Computed values

We ran SevenNet-l3i5 (machine-learned potential) on hexagonal AuGd3In3Pt2 in P-62m (at the lattice parameters of La3Pt2AuIn3) and found that its G_H is 15.27 GPa, its Young's modulus (Voigt–Reuss–Hill average) is 42.14 GPa, its elastic modulus C11 is 83.81 GPa, its elastic modulus C12 is 57.85 GPa, its elastic modulus C13 is 47.50 GPa and its elastic modulus C33 is 63.71 GPa.
When orthorhombic CdCu2SiTe4 in Ama2 is calculated with PET-OMat-S+D3(BJ) (machine-learned potential), the G_H is 19.59 GPa, the Young's modulus (Voigt–Reuss–Hill average) is 52.43 GPa, the frequency of the highest optical mode at Γ in the computed cell is 345.7 cm⁻¹, the energy relative to the ordered I-42m structure is 28.57 meV atom⁻¹, the polycrystalline Poisson's ratio ν (Hill average) is 0.338 and the polycrystalline longitudinal elastic wave velocity v_l is 3.687 km s⁻¹.
We ran EAM (force field) on monoclinic Co3MoW in Cc and found that its G_H is 96.76 GPa, its Young's modulus (Voigt–Reuss–Hill average) is 258.2 GPa, its polycrystalline Poisson's ratio ν (Hill average) is 0.334, its polycrystalline longitudinal elastic wave velocity v_l is 5.732 km s⁻¹, its polycrystalline transverse sound velocity is 2.860 km s⁻¹ and its Debye temperature derived from elastic moduli is 408.2 K.
When triclinic Cl7InSe in P1 is calculated with PET-MAD-S 1.6+D3(BJ) (machine-learned potential), the G_H is 5.85 GPa, the Young's modulus (Voigt–Reuss–Hill average) is 14.81 GPa and the polycrystalline Poisson's ratio ν (Hill average) is 0.266.
When monoclinic Co3TiW in Cc is calculated with PET-OMat-S (machine-learned potential), the G_H is 60.12 GPa, the Young's modulus (Voigt–Reuss–Hill average) is 165.1 GPa, the polycrystalline Poisson's ratio ν (Hill average) is 0.373, the polycrystalline longitudinal elastic wave velocity v_l is 5.269 km s⁻¹, the polycrystalline transverse sound velocity is 2.371 km s⁻¹ and the Debye temperature derived from elastic moduli is 341.4 K.
When orthorhombic Co4FeNi3 in Pmm2 is calculated with SevenNet-0 (machine-learned potential), the G_H is 66.67 GPa, the Young's modulus (Voigt–Reuss–Hill average) is 173.9 GPa, the polycrystalline Poisson's ratio ν (Hill average) is 0.304, the polycrystalline longitudinal elastic wave velocity v_l is 5.136 km s⁻¹, the polycrystalline transverse sound velocity is 2.723 km s⁻¹ and the Debye temperature derived from elastic moduli is 409.9 K.
When AgAu4PdSn2 in Pmm2 is calculated with PET-MAD-S 1.6 (machine-learned potential), the G_H is 16.65 GPa, the Young's modulus (Voigt–Reuss–Hill average) is 47.40 GPa, the polycrystalline Poisson's ratio ν (Hill average) is 0.423, the polycrystalline longitudinal elastic wave velocity v_l is 3.005 km s⁻¹, the polycrystalline transverse sound velocity is 1.097 km s⁻¹ and the Debye temperature derived from elastic moduli is 140.0 K.
When tetragonal PtRhV2 in P4/mmm is calculated with PET-OMat-S (machine-learned potential), the G_H is 113.0 GPa, the Young's modulus (Voigt–Reuss–Hill average) is 290.3 GPa, the elastic modulus C11 is 438.9 GPa, the elastic modulus C12 is 71.75 GPa, the elastic modulus C13 is 162.4 GPa and the elastic modulus C33 is 349.8 GPa.